Calculated properties

Formula & Symmetry & System & Theory & Result \\
\hline
BaRu$_2$O$_6$ & P-31m & - & DFT-PBEsol & formation energy -1.57 eV/atom \\
TaIr2Cu & I4/mmm & +0.8% biaxial strain in the (001) plane & OFR2 & volume 14.4 Å³/atom \\